{"formula": "Nb2WMo", "sg": "Pmm2", "case": "+2% biaxial strain in the (001) plane", "xc": "MACE-MPA-0 (machine-learned potential)", "energy difference ΔE with respect to the unstrained lattice [meV/atom]": 12.89, "average in-plane stress (tensile positive) [GPa]": 5.839}
{"formula": "rock-salt ZrN", "sg": "Fm-3m", "case": "+2% uniaxial strain along [110]", "xc": "PET-OMAD-S (machine-learned potential)", "energy difference ΔE with respect to the unstrained lattice [meV/atom]": 4.078, "tension-positive uniaxial stress [GPa]": 5.586}
{"formula": "Sr2HfTiO6", "sg": "P4/mmm", "case": "-2.4% biaxial strain in the (001) plane, other dimensions held", "xc": "PET-MAD-S 1.6 (machine-learned potential)", "energy difference ΔE with respect to the unstrained lattice [meV/atom]": 22.02, "average in-plane stress (tensile positive) [GPa]": -12.09}
{"formula": "cubic perovskite barium zirconate", "case": "-1.2% uniaxial strain along [001]", "xc": "rigid-ion Morse (force field)", "energy difference ΔE with respect to the unstrained lattice [meV/atom]": 2.417, "tension-positive uniaxial stress [GPa]": -4.463}
{"formula": "In3GaTe2Se2", "sg": "C2", "case": "+2.25% biaxial strain in the (010) plane, other dimensions held", "xc": "DFT-PBEsol", "energy difference ΔE with respect to the unstrained lattice [meV/atom]": 5.725, "average in-plane stress (tensile positive) [GPa]": 1.428}
{"formula": "WMo7", "sg": "P2/m", "case": "-2.4% biaxial strain in the (100) plane", "xc": "PET-MAD-S 1.6 (machine-learned potential)", "energy difference ΔE with respect to the unstrained lattice [meV/atom]": 19.81, "average in-plane stress (tensile positive) [GPa]": -8.115}
{"formula": "SnSi4C5", "sg": "I-4m2", "case": "+1.5% biaxial strain in the (001) plane", "xc": "GFN1-xTB (tight binding)", "energy difference ΔE with respect to the unstrained lattice [meV/atom]": 5.529, "average in-plane stress (tensile positive) [GPa]": 4.990}
{"formula": "SnSi5Ge6", "sg": "P-4m2", "case": "+3.38% shear strain between [110] and [001]", "xc": "DFT-PBEsol", "energy difference ΔE with respect to the unstrained lattice [meV/atom]": 4.807, "shear stress [GPa]": 2.017}
{"formula": "Ta3W2Ru5", "sg": "P2/m", "case": "+1% biaxial strain in the (001) plane", "xc": "MACE-MPA-0 (machine-learned potential)", "energy difference ΔE with respect to the unstrained lattice [meV/atom]": 4.308, "average in-plane stress (tensile positive) [GPa]": 4.332}
{"formula": "AgCuO", "sg": "Cmme", "case": "-1% uniaxial strain along [001]", "xc": "DFT-PBEsol", "energy difference ΔE with respect to the unstrained lattice [meV/atom]": 0.090, "tension-positive uniaxial stress [GPa]": -0.069}
{"formula": "CoNiO4", "case": "isolated sheet, +1% uniaxial strain along a shortest lattice vector", "xc": "PET-OMat-S (machine-learned potential)", "energy difference ΔE with respect to the unstrained lattice [meV/atom]": 0.964, "uniaxial stress (tension positive) [N/m]": 1.349}
{"formula": "CdHgSSe", "sg": "R3m", "case": "-1.5% biaxial strain in the (0001) plane", "xc": "Stillinger-Weber (force field)", "energy difference ΔE with respect to the unstrained lattice [meV/atom]": 4.371, "average in-plane stress (tensile positive) [GPa]": -1.799}